Calculated properties

Q: What does PBEsol give for GaInMg6Sr (space group P4mm, #99)?
A: The density of states N(E) averaged over approximately EF ± 0.4 eV is 0.401 states/eV per atom, the shear modulus (VRH average) is 22.53 GPa, the Hill Young's modulus EH is 56.68 GPa, the ω_max(Γ) of the simulation cell is 252.1 cm-1, the alloy formation enthalpy from the P4/mmm parent compounds SrMg6Ga2 and SrMg6In2 is 1.098 meV atom⁻¹ and the Voigt-Reuss-Hill Poisson ratio ν_VRH is 0.258.

Task: estimate the LDA result for C3CrNbV (space group C2, #5).
Answer: density of states N(E) averaged over approximately EF ± 0.4 eV 0.749 states/eV per atom, spin polarization near EF 6.22 % and largest on-site spin moment 0.318 μB

Task: estimate the r2SCAN result for Se2Ti (space group Fd-3m, #227) (same cell size and shape as TiS2).
Answer: density of states N(E) averaged over approximately EF ± 0.4 eV 0.234 states/eV per atom

Task: estimate the LDA result for CuMn4Zr (space group F-43m, #216).
Answer: density of states N(E) averaged over approximately EF ± 0.4 eV 1.248 states/eV per atom

Q: What does HSE06 give for epsilon-NTa (space group P-62m, #189)?
A: The density of states N(E) averaged over approximately EF ± 0.4 eV is 0.074 states/eV per atom.

Task: estimate the LDA result for S2Se6Te2Ti5 (space group P3m1, #156) (under biaxial strain of +2% in the (0001) plane).
Answer: density of states N(E) averaged over approximately EF ± 0.4 eV 0.511 states/eV per atom, strain energy 7.132 meV atom⁻¹ and half-trace of the in-plane stress tensor (compression negative) 2.702 GPa

Task: estimate the HSE06 result for Al5InMg2 (space group C222, #21).
Answer: density of states N(E) averaged over approximately EF ± 0.4 eV 0.335 states/eV per atom, ω_max(Γ) of the simulation cell 285.0 cm-1 and alloy formation enthalpy from the I4/mmm parent compounds MgIn3 and MgAl3 37.62 meV atom⁻¹

Q: What does vdW-DF-cx give for CoMg4NiSc4 (space group Cmmm, #65)?
A: The density of states N(E) averaged over approximately EF ± 0.4 eV is 0.710 states/eV per atom, the spin polarization near EF is -2.28 % and the largest on-site spin moment is 0.388 μB.

Task: estimate the r2SCAN+SOC result for CuPdPt2 (space group P4/mmm, #123) (remark: doubtful).
Answer: density of states N(E) averaged over approximately EF ± 0.4 eV 0.897 states/eV per atom and alloy formation enthalpy from the Pm-3m parent compounds Pd3Cu and Pt3Cu -5.600 meV atom⁻¹

Task: estimate the r2SCAN+rVV10 result for CN2NbTa2 (space group Ama2, #40).
Answer: density of states N(E) averaged over approximately EF ± 0.4 eV 0.224 states/eV per atom

Task: estimate the optB86b-vdW result for MoS8TiV2 (space group Pmm2, #25).
Answer: density of states N(E) averaged over approximately EF ± 0.4 eV 0.526 states/eV per atom, spin polarization near EF 15.17 % and largest on-site spin moment 0.766 μB

Task: estimate the PBEsol result for CuInNb4 (space group I422, #97).
Answer: density of states N(E) averaged over approximately EF ± 0.4 eV 0.911 states/eV per atom

Task: estimate the PBEsol result for N6Ti4VZr (space group P3m1, #156).
Answer: density of states N(E) averaged over approximately EF ± 0.4 eV 0.469 states/eV per atom, shear modulus (VRH average) 186.9 GPa, Hill Young's modulus EH 463.8 GPa, elastic tensor component C11 526.2 GPa, elastic tensor component C12 164.1 GPa and elastic tensor component C13 198.3 GPa

Q: What does WC+SOC give for MoNb7W4 (space group I4/mmm, #139)?
A: The density of states N(E) averaged over approximately EF ± 0.4 eV is 0.795 states/eV per atom.

Q: What does WC give for As2Fe2O7 (space group C2/m, #12)?
A: The density of states N(E) averaged over approximately EF ± 0.4 eV is 0.479 states/eV per atom, the spin polarization near EF is -96.46 % and the largest on-site spin moment is 3.551 μB.

Q: What does rev-vdW-DF2 give for Hf3Se6TaTe2 (space group P2/m, #10)?
A: The density of states N(E) averaged over approximately EF ± 0.4 eV is 0.309 states/eV per atom.

Q: What does OFR2 give for C2GeSi11 (space group R3m, #160) (under uniaxial strain of -1.6% in the [0001] direction)?
A: The density of states N(E) averaged over approximately EF ± 0.4 eV is 0.087 states/eV per atom.

Task: estimate the PBEsol result for Rh5Ru (space group P2/m, #10).
Answer: density of states N(E) averaged over approximately EF ± 0.4 eV 1.194 states/eV per atom

Q: What does LDA give for Ni3PdSi8 (space group Pm-3m, #221)?
A: The density of states N(E) averaged over approximately EF ± 0.4 eV is 0.284 states/eV per atom, the ω_max(Γ) of the simulation cell is 421.1 cm-1 and the alloy formation enthalpy from the Fm-3m parent compounds NiSi2 and PdSi2 is 14.59 meV atom⁻¹.

Q: What does r2SCAN-L give for MoTa10W (space group P-1, #2)?
A: The density of states N(E) averaged over approximately EF ± 0.4 eV is 1.113 states/eV per atom.

Q: What does r2SCAN+rVV10 give for Co3Ru3Ta2 (space group Fmmm, #69)?
A: The density of states N(E) averaged over approximately EF ± 0.4 eV is 0.977 states/eV per atom.

Task: estimate the PBEsol result for Ag2Au2SnSb (space group P4mm).
Answer: density of states N(E) averaged over approximately EF ± 0.4 eV 0.316 states/eV per atom and ω_max(Γ) of the simulation cell 148.5 cm-1

Q: What does WC give for W2V2Ge3Si5 (space group P4mm)?
A: The density of states N(E) averaged over approximately EF ± 0.4 eV is 0.329 states/eV per atom.

Task: estimate the PBEsol result for Ba4Bi3Zn3 (space group Cm, #8).
Answer: density of states N(E) averaged over approximately EF ± 0.4 eV 0.580 states/eV per atom, shear modulus (VRH average) 11.49 GPa, Hill Young's modulus EH 30.57 GPa, ω_max(Γ) of the simulation cell 195.9 cm-1, Voigt-Reuss-Hill Poisson ratio ν_VRH 0.330 and vL (polycrystal) 2.592 km/s